DFT results

| formula | space group | system | functional | bulk modulus [GPa] |
|---|---|---|---|---|
| Ti₃AlGe | Pm-3m | - | PET-MAD-S 1.6 (machine-learned potential) | 93 |
| ScSi3 | Pm-3m | on the lattice of ScGa3 | DFT (LDA) | 72 |